* Ba₂RuPbS₆ in P4/mmm: BLYP total magnetic moment per atom 0.29 μ_B/atom
* ScPt₅In₂ in I4/mmm: PET-OMat-S (machine-learned potential) lowest zone-centre optic mode frequency (negative when imaginary) 69.61 1/cm